Calculated properties

DFT-r2SCAN predicts that ordered Si0.5Sn0.5 [I-4m2, #119] (under 2 GPa) has a near-Fermi-level density of states (DOS, window half-width ≈ 0.2 eV) of 0.373 states/eV per atom and an average band velocity magnitude at EF of 12.94 10⁵ m/s.
DFT (LDA) gives AuScAsCl [P3m1] (remark: doubtful: it relaxed to a cell whose proportions differ from the given one's by over 8%) a near-Fermi-level density of states (DOS, window half-width ≈ 0.2 eV) of 0.563 states/eV per atom and an average band velocity magnitude at EF of 2.314 10⁵ m/s.
PW91 gives Ta4OsFe2Ir [R-3m] a near-Fermi-level density of states (DOS, window half-width ≈ 0.2 eV) of 0.811 states/eV per atom, a spin polarisation in the vicinity of the Fermi level of 25.50 % and a maximum site-projected spin moment of 1.840 Bohr magnetons.
DFT-PBE gives tungsten diphosphide [Cmc21, #36] a near-Fermi-level density of states (DOS, window half-width ≈ 0.2 eV) of 0.175 states/eV per atom.